Simulation summary

Within MACE-MPA-0 (machine-learned potential), In3GaP3Sb (space group Amm2) is found to have an energy of formation of -0.22 eV/atom.

Within r2SCAN meta-GGA, hexagonal Cu₃Ni (space group No. 194) is found to have an energy of formation of 0.04 eV/atom.

trigonal La₂Y₃LuO₉ (space group No. 156) was studied in SevenNet-0 (machine-learned potential), where its energy of formation equals -3.50 eV/atom.

Within SevenNet-0 (machine-learned potential), trigonal ordered CdS₀.₁₂₅Se₀.₈₇₅ (space group No. 156) is found to have an energy of formation of -0.63 eV/atom.

rhombohedral nitinol (TiNi) (space group No. 166) was studied in MS0, where its energy of formation equals -0.10 eV/atom. In the lab, TiNi (B2, Pm-3m) shows a formation enthalpy of -67 kJ/mol.

Within optB86b-vdW, cubic Ca₃ZnO (space group No. 221) is found to have an energy of formation of -1.36 eV/atom.

Within SCAN+rVV10, HT-TiPtGe (space group Pnma) (remark: doubtful: it includes the strain energy of another functional's geometry) is found to have an energy of formation of -1.02 eV/atom.

Within r2SCAN meta-GGA, tetragonal Ta₂Sn (space group No. 139) is found to have an energy of formation of -0.03 eV/atom.

Within MACE-MPA-0 (machine-learned potential), monoclinic TaTiCo₂ (space group No. 11) is found to have an energy of formation of -0.29 eV/atom.

W2NiPt (space group I4/mmm) was studied in HSE06 hybrid DFT (remark: doubtful: it includes the strain energy of another functional's geometry), where its energy of formation equals 0.04 eV/atom.

cubic indium monotelluride (InTe) (space group No. 221) was studied in PET-MAD-S 1.6 (machine-learned potential), where its energy of formation equals -0.12 eV/atom. Experimentally, InTe (I4/mcm) has a formation enthalpy of -17.2 kcal/mol (298 K).

hexagonal MgTa₄InC₂ (space group No. 187) was studied in PET-OMat-S (machine-learned potential), where its energy of formation equals -0.37 eV/atom.